## the gas-phase abstraction Rh(EtCp)(CO)2 + OH → Rh(cyclo[C(CHCH3)CHCHCHCH])(CO)2 + H2O
ωB97M-V//ωB97X-D3(BJ) results
remark: this method missed its lab check on activation energies
activation enthalpy at 298 K relative to the separated reactants on the doublet surface: -28.6 kJ mol⁻¹

## bare Co(0001), reaction WCl5 → WCl4* + Cl* (dissociative adsorption), 0.84 nm² cell
rev-vdW-DF2//r²SCAN+rVV10 results
remark: not checked against measurements; its electronic state is in doubt
adsorption energy prior to reaction, negative for binding: -3.80 eV
reaction energy from separated reactants to product: -3.89 eV
best-site reaction energy, separated reactants to product (best of the sites found): -4.27 eV

## diamond cubic elemental silicon (space group #227), silicon self-interstitial (Siᵢ), net spin 1 μB at charge +1 and 0 μB at charge 0, in a metastable form at charge 0
DFT-HSE06 results
remark: one charge is never the lowest (negative U)
ΔQ in the one-dimensional configuration coordinate diagram (+1/0): 3.74 amu^½ Å
peak atomic displacement for the +1/0 charge-state pair: 0.65 Å

## amorphous Ga-Zn oxide (Ga:Zn = 5:1), O atom (of a hydroxyl; neighbours Ga at 1.90 Å (which has 4 O), Ga at 2.04 Å (5 O); H at 0.982 Å; 0.98 Å from the defect) at interstitial H (charge +1; as a hydroxyl; nearest metals Ga at 2.3 Å, Ga at 2.4 Å, Ga at 2.6 Å, Zn at 2.6 Å and Ga at 3.1 Å), 1 eV broadening, energy scale calibrated to ZnO's measured peak
LAK with a full core hole on r²SCAN geometries results
remark: such values missed their lab check; a learned potential made the glass
onset energy of the oxygen K-edge NEXAFS spectrum at the 0.25 Mb level: 534.23 eV
intensity-weighted mean energy of the O K-edge absorption (528–548 eV): 539.64 eV
position of the only O K-edge absorption peak: 536.7 eV

## B1-phase GaN with Mg occupying 16.7% and Ta occupying 8.33% of cation sites, stress-free, one quasi-random Ga36Mg8Ta4N48 cell
DFT (LDA) results
remark: the same calculation in r2SCAN+rVV10 missed its lab check
energy referenced to the wurtzite polymorph: 514.1 meV per formula unit

## Ar impurity in the Σ5 (001) twist GB of bcc Mo, one solute atom per 0.99 nm²
RPBE results
remark: the same calculation in r2SCAN missed its lab check
segregation energy at the preferred site with respect to the substitutional position in bulk Mo (negative = exothermic): -1.62 eV

## amorphous indium-gallium oxide (3:1 In:Ga), O atom (bonded to 1 In and 2 Ga; 3.30 Å from the defect) at interstitial H (charge +1; as a hydroxyl; nearest metals Ga at 2.2 Å, In at 2.6 Å, In at 2.6 Å, In at 2.7 Å and In at 2.7 Å)
LAK on r²SCAN geometries results
remark: such values missed their lab check; a learned potential made the glass
electric quadrupole coupling constant C_Q of the O-17 nucleus: 5.13 MHz

## Ir(EtCp)(cod) adsorbed on Ir(211) precovered with 5.5 H per nm², 1.82 nm² cell, cod: 1,5-cyclooctadiene
r²SCAN+rVV10//rev-vdW-DF2 results
remark: the same calculation in rev-vdW-DF2 missed its lab check on clean surfaces; an adsorbate's ring lies on the surface, and has nearly left its metal
adsorption energy, with more negative values meaning stronger binding: -3.72 eV
adsorption energy relative to that on the clean surface (positive = destabilized): 1.43 eV

## borophosphosilicate glass (Si₂₈B₆P₄O₇₅, B:P:Si = 3:2:14), reaction P-O + HBr → P-Br + H-O of one molecule with one P-O bond, at one 1.58 Å bond picked for a low transition state and for a low product, with the attacked P bonded to 4 O, and the leaving O to 1 P and 1 Si at an angle of 137° to the bond, at the transition state
r²SCAN+rVV10 results
remark: the glass is a bond-switching model; other bonds change too; the highest of 2 saddles; a higher saddle may lie on the way
imaginary frequency (rest of the glass fixed): 179 1/cm
P–O distance (attacked atom to leaving atom): 2.25 Å
separation between the P under attack and the incoming molecule's Br: 2.23 Å
distance between the Br of the molecule and the transferred H: 3.76 Å
interatomic distance between the departing O and the migrating H: 1.65 Å

## a single P adatom on bare NiSi(010), in the setting Pnma, whose b is the shortest axis
rev-vdW-DF2 results
remark: the same calculation in r2SCAN+rVV10 missed its lab check on barriers; probably depends on the cell's size; the thin slab distorts; the surface is metastable, as it has a lower form
lowest hopping diffusion barrier: 0.772 eV
adatom migration barrier for hopping in the second most favorable direction: 1.156 eV

## bare (111)-oriented palladium surface, N atom (bonded to 2 C and Hf, and to Pd of the surface; one of 2 alike) of intact adsorbed Hf(NMe2)4, coverage 0.95 per nm²
RPBE ΔSCF on r²SCAN+rVV10 geometries results
remark: not checked against measurements
work-function-corrected N 1s BE shift (adsorbate-free surface Φ added) relative to N bonded to 2 C and Hf in gas-phase TDMAHf: -0.05 eV

## SiO₂/4H-SiC(11̄00) interface, Si atom (bonded to 4 O at 1.58 to 1.81 Å; 3.9 Å from the defect's centre; 3.0 Å into the amorphous SiO2 from the interface) at an O vacancy (charge +1; spin moment 1 μB; 4.6 Å into the amorphous SiO2 from the interface) in a stack
PBEsol ΔSCF on HSE06 geometries results
remark: atoms' shifts narrowly missed their lab check; one small model of the interface; atoms move off their sites; the frozen core made Si's shifts 12% too large in test molecules; includes this model's interface dipole
final-state (FS) part of the silicon 2p photoemission line shift from the interior average of the 4H-SiC in the absence of the defect: 1.25 eV

## the gas-phase ligand exchange SiF4 + TiCl4 → SiClF3 + TiCl3F
PBE0-D3(BJ)//ωB97X-D3(BJ) results
remark: not checked against measurements
enthalpy of the singlet transition state relative to the separated reactants at 298 K: 89.9 kJ mol⁻¹

## cubic ordered In₀.₂₅Al₀.₇₅As (space group #215), rhenium at the aluminum position (ReAl), an ordered alloy
DD-RSH-CAM results
remark: a charge may not be stable
max. stable charge state q: 2 e

## orthorhombic titanium disilicide (TiSi₂) (space group #63), niobium at the silicon position (NbSi), the lowest of the inequivalent sites, rich limits set by the pure elements or spontaneous vacancies, ignoring other compounds
RPBE on r²SCAN geometries results
remark: not checked against measurements
Nb impurity formation energy in the Ti-rich limit, referenced to bulk Nb: 0.24 eV
Nb impurity formation energy in the Si-rich limit, referenced to bulk Nb: 0.93 eV

## hexagonal zinc monoxide (ZnO) (space group #186), N substituting for O at an a-type threading edge dislocation (TED), Burgers vector 1/3⟨11-20⟩, line along [0001], glide plane (1-100), core structure: 8 ring, one defect per 10.4 Å of line
DFT-r2SCAN results
remark: this method missed its lab check in Si
dislocation binding energy for a Fermi level 0.18 eV above the valence band maximum, positive if attractive: 0.45 eV
dislocation binding energy for a Fermi level 1.19 eV above the valence band maximum, positive if attractive: 0.71 eV

## a-SiOₓ, x = 1.75, with a single Co interstitial, mean over cells' lowest sites
DD-PBE0 on r²SCAN geometries results
remark: not checked against measurements; the glass is a bond-switching model
(2+/+) level relative to the valence band maximum: 2.85 eV
(+/0) level relative to the valence band maximum: 5.36 eV

## gaseous CoF4, name: cobalt tetrafluoride
G0W0@ωB97X-D3(BJ)//ωB97X-D3(BJ) results
remark: not checked against measurements
binding energy of occupied level 7, counted from the highest, with levels of like energy grouped: 17.1 eV
binding energy of occupied level 8, counted from the highest, with levels of like energy grouped: 17.2 eV
binding energy of occupied level 9, counted from the highest, with levels of like energy grouped: 18.5 eV
binding energy of occupied level 10, counted from the highest, with levels of like energy grouped: 20.6 eV
binding energy of occupied level 11, counted from the highest, with levels of like energy grouped: 36.5 eV
binding energy of occupied level 12, counted from the highest, with levels of like energy grouped: 37.6 eV

## manganese occupying aluminum sites at a Σ7 (321)/[1̄11] symmetrical tilt boundary in RuAl with the CsCl structure, 1.0 solute atoms per nm²
LDA + Landauer transport results
remark: the same calculation in r2SCAN missed its lab check on pure metals' clean boundaries; the solute hardly binds there; the solute's site lies off the boundary plane; what a magnetic solute adds depends strongly on the functional; may not be converged
spin-up areal resistance: 2.50 fΩ m²
spin-resolved specific resistance (spin down): 2.42 fΩ m²

## protonolysis reaction WO₂(OH)Cl(g) + H₂O(g) → WO₂(OH)₂(g) + HCl(g)
PBE0-D3(BJ)//ωB97X-D3(BJ) results
remark: the same calculation in ωB97M-V missed its lab check on activation energies
enthalpy of the singlet transition state relative to the separated reactants at 298 K: 32.8 kJ mol⁻¹

## one zinc atom on free-standing monolayer 1H-WSe₂ with a vacancy of one tungsten and three of its selenium neighbours (cut from the upper face), where it lands from above, in a periodic sheet of 77 atoms
HSE06+rVV10 on r²SCAN+rVV10 geometries results
HOMO energy referenced to vacuum at the atom-bearing face: -5.49 eV
E_LUMO vs. vacuum level on the side with the atom: -4.53 eV

## wurtzite aluminium nitride (space group #186), chromium at the aluminum position (CrAl), charge 0, spin 3/2, about Cs symmetry, nucleus: Al with 4 N at 1.88 to 1.90 Å, 3.03 Å from the atom with the most spin, mean of 2 alike
PBEsol on HSE06 geometries results
quadrupole coupling constant CQ(²⁷Al): 1.99 MHz
spin density integrated over the atom's Voronoi cell: 0.006 electrons

## an extra Ti atom in amorphous HfSiO4, charge +1, Fermi level at mid-gap, mean over cells' lowest sites
DD-PBE0 on r²SCAN geometries results
remark: not checked against measurements; a learned potential made the glass; charge or spin leaves the guest in some cells
E_sol vs. isolated Ti atom: -4.98 eV

## lone calcium atom on a free-standing one-layer 1T-PtSe₂ membrane with one missing Se atom in the top face
HSE06+rVV10 on r²SCAN+rVV10 geometries results
remark: the same calculation in r2SCAN+rVV10 missed its lab check
depth of the deepest binding site below the free-atom energy (positive if bound): 4.29 eV
transition-state energy for penetration relative to the free atom: -1.81 eV
relative energy of the deepest site (zero: adatom on pristine sheet): -1.60 eV
energy at the through-sheet saddle point with respect to an adatom on the defect-free sheet: 0.88 eV

## cubic gallium monoarsenide, selenium at the arsenic position paired with interstitial hydrogen (Se_As–Hᵢ), charge +1, spin 1/2, about C3v symmetry, nucleus: As with 4 Ga at 2.42 to 2.46 Å, 3.63 Å from the atom with the most spin, mean of 3 alike
PBEsol on HSE06 geometries results
remark: this charge is never the stable one; the isotropic part lacks core polarization; in a test radical the isotropic part was over 25% off the all-electron value
⁷⁵As isotropic hyperfine coupling constant a_iso: 17.2 MHz
⁷⁵As dipolar hyperfine coupling A_dip (A∥ = A_iso + 2A_dip): 1.85 MHz

## gaseous SiF(SH), name: fluoro(sulfanyl)silicon
G0W0@ωB97X-D3(BJ)//ωB97X-D3(BJ) results
remark: not checked against measurements
binding energy of occupied level 8, counted from the highest, with levels of like energy grouped: 23.2 eV
binding energy of occupied level 9, counted from the highest, with levels of like energy grouped: 37.1 eV

## Al (space group Fm-3m), randomly placed Ge atoms on Al sites, 25.0 per 100 lattice sites
DFT-PBEsol results
root-mean-square displacement of atoms from their ideal lattice positions: 0.08 Å
largest principal lattice strain in any cell vs. the perfect crystal at the same volume (±2 points): 2.2 %

## tetragonal hafnium(IV) silicate (HfSiO₄) (space group #141), lanthanum at the hafnium position paired with antisite silicon on the hafnium sublattice (LaHf–SiHf), charge -2, C1 symmetry, atom: the defect's Si, with 3 O as neighbours
PBEsol at r²SCAN's lattice results
highest local vibrational mode (LVM) frequency with only this atom allowed to move: 448 1/cm

## amorphous In-Zn oxide (In:Zn = 1:2), Zn atom (bonded to 4 O; 3.31 Å from the defect) at an O vacancy with one H 2.9 Å away (charge -1; as H on metal; the missing O was bonded to 1 In and 3 Zn; the metals nearest to the vacant site are Zn at 1.5 Å, Zn at 1.6 Å, Zn at 1.9 Å, In at 2.7 Å and In at 2.9 Å)
LAK on r²SCAN geometries results
remark: such values missed their lab check; a learned potential made the glass; metals trap two of the electrons, and in HSE06 such forms are almost never as stable as charge +1
⁶⁷Zn quadrupolar coupling constant C_Q: 22.5 MHz

## bare Ta(110), surface Ta atom (bonded to 10 Ta, and to W and 2 Cl of the adsorbate; level with the adsorbate-free surface's top heavy atom; one of 4 alike) beside the adsorbed product of the step WCl5 → WCl4* + Cl*, coverage 0.81 per nm²
r²SCAN ΔSCF on r²SCAN+rVV10 geometries results
remark: its lab check passed, but had no case like this; the product may have lower forms
Ta 4f7/2 binding energy (referenced to the Fermi level, calibrated to one measured line): 22.12 eV
Ta 4f7/2 binding energy shift relative to the substrate peak: 0.55 eV
initial-state contribution to the Ta 4f7/2 core-level shift relative to the substrate peak: 0.53 eV
Ta 4f7/2 XPS shift due to final-state effects, measured from the substrate's own peak: 0.02 eV

## S-adsorbed Ru(101̄0) (θ = 1.1 S/nm², initially adsorbate-free surface), reaction 1/2 S2(g) → S(surface), 0.92 nm² cell
rev-vdW-DF2//r²SCAN+rVV10 results
remark: r2SCAN+rVV10 missed its lab check; r2SCAN+rVV10's magnetism here may be an artefact
cumulative average reaction energy up to this coverage, starting from zero: -3.59 eV

## an O vacancy in amorphous In-Ga-Zn oxide (In:Ga:Zn = 3:2:1), Fermi level at the conduction band minimum, against ½O2
HISS results
remark: a learned potential made the glass; not checked against measurements
standard deviation over samples of the lowest formation energy plus long-range migration barrier, charge +2: 0.19 eV